First-principles data

Compound, Case, Theory, Remark, vdW gap d_vdW (atomic plane to atomic plane) [Å], Potential step ΔV (upper minus lower vacuum) [mV], Interlayer shear mode of rigid layers [cm⁻¹], Rigid-layer LBM frequency [cm⁻¹], net electron gain of the top layer from the bottom layer [×10¹² cm⁻²]
"bilayer WSe₂ (bottom)/MoSSe (top, Se-Mo-S going up) with stacking sequence AbA BaB", "stacking order: bottom → top, anions: uppercase, in-plane lattices: strained to match", r2SCAN+rVV10, not checked against measurements, 3.279, -763.0, 17.0, 29.2, 0.93